Computed values

We ran r2SCAN-D4/SMD//B3LYP-D4 on the Ge–H oxidation reaction between the germanium model cluster GeH(GeH3)2-H and Cl2 in water (one-step oxidation, [etchant] = 1 M, 3 extra explicit H2O) (remark: this method missed its lab check; rough, as its top isn't a saddle; ωB97M-V's barriers for Ge and SiGe are far above those from measured etch rates) and found that its free energy of activation ΔG_act (25 °C, max. rise from reactants or any prior minimum) is 33.0 kJ mol⁻¹ and its log10 of the Eyring rate constant per bond (s⁻¹) at 25 °C and 1 M etchant is 7.0. When aqueous-phase scission of the aluminum–phosphorus bond in Al(OH)2(H2O)-PH2 (a molecular model for AlP) by HBr (route starting with metal binding of the new group, in 1 M pre-associated etchant with 3 extra explicit solvent waters) is calculated with ωB97M-V/SMD//B3LYP-D4 (remark: this method missed its lab check; the metal has fewer neighbors than in many solids, so may react far more easily than its film; the metal may hold too few waters; ωB97M-V's barriers on metals are below measured ones), the free energy of activation ΔG_act (25 °C, max. rise from reactants or any prior minimum) is 40.8 kJ mol⁻¹ and the log10(k_Eyring/s⁻¹) per bond at 25 °C with 1 mol/L pre-associated etchant is 5.7. When the aqueous SiF3-H + NH2O⁻ reaction (Si-H bond broken) (3 extra explicit H2O, [etchant] = 1 M, associative pathway) is calculated with DLPNO-CCSD(T)/CBS//B3LYP-D4 plus ωB97M-V/SMD solvation (remark: this method missed its lab check), the activation free energy at 25 °C (largest rise from the reactants or any earlier minimum, on or off the pathway) is 57.3 kJ mol⁻¹ and the log10 of the Eyring rate constant per bond (s⁻¹) at 25 °C and 1 M etchant is 2.8. When the aqueous cleavage of the Si-Br bond of Si(SiH3)3-Br (a cluster model of silicon after a halogen's etch) by HF2⁻ (4 further explicit waters, etchant at 1 mol/L, associative path) is calculated with PBE0-D3(BJ)/SMD//B3LYP-D4 (remark: this method missed its lab check; rough, as its top isn't a saddle), the free energy of activation ΔG_act (25 °C, max. rise from reactants or any prior minimum) is 26.1 kJ mol⁻¹ and the log10 of the Eyring rate constant per bond (s⁻¹) at 25 °C and 1 M etchant is 8.2. When the NH3-assisted Sn-O hydrolysis step in aqueous etching of SnO2 (modeled by the Sn(OH)3-OSn(OH)3 cluster) (3 more waters included explicitly, 1 mol dm⁻³ etchant, proceeds by hydrolysis) is calculated with ωB97M-V/SMD//B3LYP-D4 (remark: this method missed its lab check; the metal has fewer neighbors than in many solids, so may react far more easily than its film; the metal may hold too few waters; ωB97M-V's barriers on metals are below measured ones; forms with a further bridge, which can be much lower, were left out), the free energy of activation ΔG_act (25 °C, max. rise from reactants or any prior minimum) is 47.2 kJ mol⁻¹ and the log10 of the Eyring rate constant per bond (s⁻¹) at 25 °C and 1 M etchant is 4.5. When aqueous Si-Si bond cleavage of SiHF-Si by OH⁻ plus N(CH3)4⁺, ten-atom silicon cage capped with H, edge site, as on the (100) face (cluster model) (reactants plus 3 explicit H2O, preformed etchant complex conc. 1 M, associative mechanism) is calculated with r2SCAN-D4/SMD//B3LYP-D4 (remark: this method missed its lab check; rough, as its top isn't a saddle), the free energy of activation ΔG_act (25 °C, max. rise from reactants or any prior minimum) is 28.2 kJ mol⁻¹ and the log10(k_Eyring/s⁻¹) per bond at 25 °C with 1 mol/L pre-associated etchant is 7.9. When the aqueous cleavage of the Si-N bond of Si(OH)3-NHSiH3 (a cluster model of silicon nitride) by HF (2 further explicit waters, etchant at 1 mol/L, associative path) is calculated with PBE0-D3(BJ)/SMD//B3LYP-D4 (remark: this method missed its lab check; ωB97M-V's Si-N barriers are far below those from measured etch rates), the free energy of activation ΔG_act (25 °C, max. rise from reactants or any prior minimum) is 56.6 kJ mol⁻¹ and the log10 of the Eyring rate constant per bond (s⁻¹) at 25 °C and 1 M etchant is 2.9. When the aqueous cleavage of the Ge-Ge bond of Ge(GeH3)(OH)2-GeH3 (a cluster model of germanium) by F⁻ (4 further explicit waters, etchant at 1 mol/L, associative path) is calculated with r2SCAN-D4/SMD//B3LYP-D4 (remark: this method missed its lab check; ωB97M-V's barriers for Ge and SiGe are far above those from measured etch rates), the free energy of activation ΔG_act (25 °C, max. rise from reactants or any prior minimum) is 97.4 kJ mol⁻¹ and the log10 of the Eyring rate constant per bond (s⁻¹) at 25 °C and 1 M etchant is -4.3. When the aqueous cleavage of the Si-O bond of Si(OH)F2-OH by two HF (reactants plus 3 explicit H2O, preformed etchant complex conc. 1 M, associative mechanism) is calculated with r2SCAN-D4/SMD//B3LYP-D4 (remark: this method missed its lab check), the free energy of activation ΔG_act (25 °C, max. rise from reactants or any prior minimum) is 32.3 kJ mol⁻¹ and the log10(k_Eyring/s⁻¹) per bond at 25 °C with 1 mol/L pre-associated etchant is 7.1. When In–N bond scission in In(OH)2(H2O)-NHIn(OH)2(H2O), a molecular model of InN, via acidic hydrolysis with H3O⁺ in water (3 more waters included explicitly, 1 mol dm⁻³ etchant, proceeds by hydrolysis) is calculated with ωB97M-V/SMD//B3LYP-D4 (remark: this method missed its lab check; the metal has fewer neighbors than in many solids, so may react far more easily than its film; the metal may hold too few waters; ωB97M-V's barriers on metals are below measured ones; forms with a further bridge, which can be much lower, were left out), the free energy of activation ΔG_act (25 °C, max. rise from reactants or any prior minimum) is 78.3 kJ mol⁻¹ and the log10 of the Eyring rate constant per bond (s⁻¹) at 25 °C and 1 M etchant is -0.9. When the aqueous cleavage of the Mo-O bond of MoO2(OH)-OMoO2OH (a cluster model of MoO3) by Cl⁻ (3 further explicit waters, etchant at 1 mol/L, an alternative to the lowest path found, a path on which the metal first binds the new group) is calculated with ωB97M-V/SMD//B3LYP-D4 (remark: this method missed its lab check; the metal has fewer neighbors than in many solids, so may react far more easily than its film; the metal may hold too few waters; ωB97M-V's barriers on metals are below measured ones; forms with a further bridge, which can be much lower, were left out), the free energy of activation ΔG_act (25 °C, max. rise from reactants or any prior minimum) is 49.2 kJ mol⁻¹. When the aqueous cleavage of the Si-N bond of Si(OH)3-NHSiH3 (a cluster model of silicon nitride) by OH⁻ (4 further explicit waters, etchant at 1 mol/L, associative path) is calculated with r2SCAN-D4/SMD//B3LYP-D4 (remark: this method missed its lab check; ωB97M-V's Si-N barriers are far below those from measured etch rates), the free energy of activation ΔG_act (25 °C, max. rise from reactants or any prior minimum) is 59.4 kJ mol⁻¹ and the log10 of the Eyring rate constant per bond (s⁻¹) at 25 °C and 1 M etchant is 2.4. When the Ti-N bond-breaking reaction in wet etching of an oxidized titanium nitride surface (modeled as the cluster Ti(OH)3-NHTi(OH)3) by aqueous OH⁻ (3 more waters included explicitly, 1 mol dm⁻³ etchant, proceeds by hydrolysis) is calculated with r2SCAN-D4/SMD//B3LYP-D4 (remark: this method missed its lab check; the metal has fewer neighbors than in many solids, so may react far more easily than its film; the metal may hold too few waters; ωB97M-V's barriers on metals are below measured ones; forms with a further bridge, which can be much lower, were left out), the free energy of activation ΔG_act (25 °C, max. rise from reactants or any prior minimum) is 8.2 kJ mol⁻¹ and the log10 of the Eyring rate constant per bond (s⁻¹) at 25 °C and 1 M etchant is 11.4. When the aqueous cleavage of the Si-O bond of Si(OH)3-OSi(OH)3 (a cluster model of SiO2) by H3PO4 (1 further explicit water, etchant at 1 mol/L, a second alternative to the lowest path found, associative path) is calculated with ωB97M-V/C-PCM//B3LYP-D4 (remark: this method missed its lab check), the free energy of activation ΔG_act (25 °C, max. rise from reactants or any prior minimum) is 87.7 kJ mol⁻¹. We ran LC-ωPBE-D3(BJ)/SMD//B3LYP-D4 on the aqueous cleavage of the Si-O bond of SiF-O at a corner of the prism Si6O9, on the edge between its two triangles, whose other corners bear H (a cluster model of SiO2) by water (microsolvated by 3 additional waters, in pure water, associative channel) (remark: this method missed its lab check) and found that its free energy of activation ΔG_act (25 °C, max. rise from reactants or any prior minimum) is 59.8 kJ mol⁻¹ and its lg(k/s⁻¹) per bond from Eyring theory in pure H2O at 25 °C is 2.3. When the aqueous cleavage of the Si-O bond of Si(OSiH3)F2-OSiH3 (a cluster model of SiO2) by acid hydrolysis with H3O⁺ (no further explicit waters, etchant at 1 mol/L, associative path) is calculated with r2SCAN-D4/SMD//B3LYP-D4 (remark: this method missed its lab check; with so few waters the barrier may be far off), the free energy of activation ΔG_act (25 °C, max. rise from reactants or any prior minimum) is 105.9 kJ mol⁻¹ and the log10 of the Eyring rate constant per bond (s⁻¹) at 25 °C and 1 M etchant is -5.8. When Si–O bond scission in Si(OH)2F-OSi(OH)3, a molecular model of SiO2, via acidic hydrolysis with H3O⁺ in water (no further explicit waters, etchant at 1 mol/L, associative path) is calculated with PBE0-D3(BJ)/SMD//B3LYP-D4 (remark: this method missed its lab check; with so few waters the barrier may be far off), the free energy of activation ΔG_act (25 °C, max. rise from reactants or any prior minimum) is 103.8 kJ mol⁻¹ and the log10 of the Eyring rate constant per bond (s⁻¹) at 25 °C and 1 M etchant is -5.4. We ran LC-ωPBE-D3(BJ)/SMD//B3LYP-D4 on the aqueous cleavage of the Ti-N bond of Ti(OOH)(OH)2-NHTi(OH)3 (a cluster model of titanium nitride in peroxide) by HF with H3O⁺ (route starting with metal binding of the new group, in 1 M pre-associated etchant with 3 extra explicit solvent waters) (remark: this method missed its lab check; the metal has fewer neighbors than in many solids, so may react far more easily than its film; the metal may hold too few waters; ωB97M-V's barriers on metals are below measured ones; forms with a further bridge, which can be much lower, were left out) and found that its free energy of activation ΔG_act (25 °C, max. rise from reactants or any prior minimum) is 36.0 kJ mol⁻¹ and its log10(k_Eyring/s⁻¹) per bond at 25 °C with 1 mol/L pre-associated etchant is 6.5. We ran ωB97M-V/SMD//B3LYP-D4 on the breaking of the Ti-O bond by H3PO4(aq) in titanium silicate modeled as the cluster TiF3-OSi(OH)3 (microsolvated by 3 extra waters, 1 mol/L etchant, metal binds the entering ligand first) (remark: this method missed its lab check; the metal has fewer neighbors than in many solids, so may react far more easily than its film; the metal may hold too few waters; ωB97M-V's barriers on metals are below measured ones; forms with a further bridge, which can be much lower, were left out) and found that its free energy of activation ΔG_act (25 °C, max. rise from reactants or any prior minimum) is 53.7 kJ mol⁻¹ and its log10 of the Eyring rate constant per bond (s⁻¹) at 25 °C and 1 M etchant is 3.4. We ran ωB97M-V/C-PCM//B3LYP-D4 on the Br2-induced oxidation in water of the Al–As linkage in an Al(OH)2(H2O)–AsH2 cluster representing AlAs (3 extra explicit H2O, [etchant] = 1 M, multistep oxidation, not the lowest path found) (remark: this method missed its lab check; rough, as a constrained structure stands in for a saddle; the metal has fewer neighbors than in many solids, so may react far more easily than its film; the metal may hold too few waters; ωB97M-V's barriers on metals are below measured ones) and found that its free energy of activation ΔG_act (25 °C, max. rise from reactants or any prior minimum) is 0.0 kJ mol⁻¹. We ran ωB97M-V/C-PCM//B3LYP-D4 on the aqueous cleavage of the Si-O bond of Si(OH)3-OAl(OH)2(H2O) (a cluster model of a silicate of Al) by H3PO4 (3 further explicit waters, etchant at 1 mol/L, associative path) (remark: this method missed its lab check; the metal has fewer neighbors than in many solids, so may react far more easily than its film; the metal may hold too few waters; forms with a further bridge, which can be much lower, were left out) and found that its free energy of activation ΔG_act (25 °C, max. rise from reactants or any prior minimum) is 48.8 kJ mol⁻¹ and its log10 of the Eyring rate constant per bond (s⁻¹) at 25 °C and 1 M etchant is 4.3. We ran r2SCAN-D4/SMD//B3LYP-D4 on the aqueous oxidation of the Si-H bond of SiH2(CH3)-H (a cluster model of hydrogen-rich SiC or SiCO) by H2O2 (3 further explicit waters, etchant at 1 mol/L, an alternative to the lowest path found, multistep oxidation) (remark: this method missed its lab check) and found that its free energy of activation ΔG_act (25 °C, max. rise from reactants or any prior minimum) is 111.1 kJ mol⁻¹. We ran ωB97M-V/SMD//B3LYP-D4 on Ge–Ge scission by HF in aqueous media (germanium modeled as the Ge(GeH3)(OH)2–GeH3 cluster) (1 M etchant, 4 more waters treated explicitly, associative channel, distinct from the lowest-lying path found) (remark: this method missed its lab check; the vibrations don't confirm a saddle; ωB97M-V's barriers for Ge and SiGe are far above those from measured etch rates) and found that its free energy of activation ΔG_act (25 °C, max. rise from reactants or any prior minimum) is 134.7 kJ mol⁻¹. When aqueous-phase scission of the cadmium–tellurium bond in Cd(OH)(H2O)2-TeH (a molecular model for CdTe) by H3PO4 (microsolvated by 3 extra waters, 1 mol/L etchant, metal binds the entering ligand first) is calculated with PBE0-D3(BJ)/SMD//B3LYP-D4 (remark: this method missed its lab check; the metal has fewer neighbors than in many solids, so may react far more easily than its film; the metal may hold too few waters; ωB97M-V's barriers on metals are below measured ones), the free energy of activation ΔG_act (25 °C, max. rise from reactants or any prior minimum) is 69.4 kJ mol⁻¹ and the log10 of the Eyring rate constant per bond (s⁻¹) at 25 °C and 1 M etchant is 0.6. When W–N bond scission in WO2(OH)-NHWO2OH (oxidized W nitride surface cluster) by aqueous HF in the presence of H3O⁺ (route starting with metal binding of the new group, in 1 M pre-associated etchant with 3 extra explicit solvent waters) is calculated with ωB97M-V/SMD//B3LYP-D4 (remark: this method missed its lab check; the metal has fewer neighbors than in many solids, so may react far more easily than its film; the metal may hold too few waters; ωB97M-V's barriers on metals are below measured ones; forms with a further bridge, which can be much lower, were left out), the free energy of activation ΔG_act (25 °C, max. rise from reactants or any prior minimum) is 30.9 kJ mol⁻¹ and the log10(k_Eyring/s⁻¹) per bond at 25 °C with 1 mol/L pre-associated etchant is 7.4. When Si–O bond scission in SiH2(GeH3)-OH, a molecular model of SiGe, via acidic hydrolysis with H3O⁺ in water (3 extra explicit H2O, [etchant] = 1 M, associative pathway) is calculated with PBE0-D3(BJ)/SMD//B3LYP-D4 (remark: this method missed its lab check; probably too high, as the hydronium must stay beside the bond), the free energy of activation ΔG_act (25 °C, max. rise from reactants or any prior minimum) is 49.0 kJ mol⁻¹ and the log10 of the Eyring rate constant per bond (s⁻¹) at 25 °C and 1 M etchant is 4.2. We ran ωB97M-V/C-PCM//B3LYP-D4 on NH4⁺-assisted Si–O cleavage by aqueous HF2⁻ in the Si(OSiH3)(OH)F-OSiH3 model of SiO2 (3 additional explicit water molecules, 1 M preassociated etchant, alternative associative pathway, not the lowest path found) (remark: this method missed its lab check) and found that its free energy of activation ΔG_act (25 °C, max. rise from reactants or any prior minimum) is 49.7 kJ mol⁻¹. We ran DLPNO-CCSD(T)/CBS//B3LYP-D4 plus ωB97M-V/SMD solvation on Si-Si oxidation in SiH(SiH3)F-SiH3 (Si cluster model) by aqueous H2O2 + HCl (cluster + 3 explicit waters, 1 mol dm⁻³ etchant as a preassociated complex, competing non-lowest path, single-step oxidation) (remark: this method missed its lab check) and found that its free energy of activation ΔG_act (25 °C, max. rise from reactants or any prior minimum) is 100.9 kJ mol⁻¹. When the aqueous cleavage of the Si-H bond of SiH2(CH3)-H (a cluster model of hydrogen-rich SiC or SiCO) by HF2⁻ (3 further explicit waters, etchant at 1 mol/L, associative path) is calculated with LC-ωPBE-D3(BJ)/SMD//B3LYP-D4 (remark: this method missed its lab check), the free energy of activation ΔG_act (25 °C, max. rise from reactants or any prior minimum) is 84.1 kJ mol⁻¹ and the log10 of the Eyring rate constant per bond (s⁻¹) at 25 °C and 1 M etchant is -1.9. When Si(OH)3-Si(SiH3)2GeH3 as a SiGe cluster model, Si-Si bond oxidized by CH3CO3H(aq) (stepwise oxidative pathway, 1 M etchant, 3 added explicit waters) is calculated with ωB97M-V/SMD//B3LYP-D4 (remark: this method missed its lab check), the free energy of activation ΔG_act (25 °C, max. rise from reactants or any prior minimum) is 68.5 kJ mol⁻¹, the log10 of the Eyring rate constant per bond (s⁻¹) at 25 °C and 1 M etchant is 0.8 and the base-10 logarithm of the second-order rate constant per bond in L/(mol·s) from the Eyring equation at 25 °C and infinite dilution is 0.8. When the wet-etch cleavage of the Si–O linkage of the Si cluster Si(SiH3)3–OH by water in aqueous medium (microsolvated by 3 additional waters, in pure water, associative channel) is calculated with LC-ωPBE-D3(BJ)/SMD//B3LYP-D4 (remark: this method missed its lab check), the free energy of activation ΔG_act (25 °C, max. rise from reactants or any prior minimum) is 103.4 kJ mol⁻¹ and the lg(k/s⁻¹) per bond from Eyring theory in pure H2O at 25 °C is -5.3. We ran ωB97M-V/SMD//B3LYP-D4 on the Zr–O bond-breaking step in the wet etching of ZrO2 (modeled by the Zr(OH)3-OZr(OH)3 cluster) by CH3COOH(aq) (+3 explicit H₂O, c(etchant) = 1 mol/L, metal first coordinates the entering group, alternative to the most favorable path found) (remark: this method missed its lab check; the metal has fewer neighbors than in many solids, so may react far more easily than its film; the metal may hold too few waters; ωB97M-V's barriers on metals are below measured ones; forms with a further bridge, which can be much lower, were left out) and found that its free energy of activation ΔG_act (25 °C, max. rise from reactants or any prior minimum) is 50.8 kJ mol⁻¹.